Computed values

crystal, space group, system, theory, remark, result
Cu₈Ag, "R3̄, No. 148", "(101̄1)-oriented surface, 11.3 Å thick film", PBEsol, -, work function φ 4.43 eV
Ga6N5Sb, Pm, "neutral Ga vacancy (site 3 of 6), 24-atom cell, from the pure elements", HSE06, doubtful: it includes the strain energy of another functional's geometry, formation energy -0.37 eV
Co₃Fe₂Mn, "Cmmm, No. 65", "(1 0 0)-oriented surface, 8.3 Å thick film", PBEsol, -, magnetic moment per atom 2.17 μ_B/atom
Ag₃SbF₁₂, "P1̄, No. 2", "Vac_F× center (site 1 of 6), 32-site supercell", GW (G0W0@r2SCAN), -, calculated largest E_g near the Fermi energy 1.339 eV; calculated E_gap (HOMO-LUMO) 1.198 eV
ordered CdSe₀.₇₅S₀.₂₅, "P4̄3m, No. 215", -, PBEsol, -, birefringence n_∥ − n_⊥ relative to the optic axis 0.000
NbS, P3m1, "Cd substituting for Nb, 1 in 18", LDA, -, DOS within ~0.4 eV of E_F 0.616 states/eV per atom
CoTeS, "P3m1, No. 156", -, rVV10, -, calculated E_g 0.00 eV
Cu₂NiRh, "C2/m, No. 12", "(0 1 0)-oriented surface, 7.7 Å thick film", r2SCAN, doubtful, surface energy per unit area 2.11 J/m2